At the r2SCAN + defect scattering theory level, La$_{\mathrm{i}}$ in Al$_2$La (space group Fd$\bar{3}$m, #227) (displacing one Al atom from its lattice site) (remark: not checked against measurements; less reliable, as a host atom has left its site) shows a residual resistivity in the dilute limit of 82.3 μΩ cm per at.%.
According to HSE06 (partly with r2SCAN force constants) + T-matrix and Boltzmann transport, Bi$_{\mathrm{Si}}$ in Si-I (q = +1, without phonon-carrier scattering) (remark: the same calculation in r2SCAN missed its lab check on dopants that give free carriers; from a small supercell, whose images affect the defect strongly) has a threshold defect concentration (lowering the lattice thermal conductivity at 300 K by 10%) of 1.3e+18 cm⁻³ and a threshold defect concentration (lowering the lattice thermal conductivity at 300 K by 50%) of 4.2e+19 cm⁻³.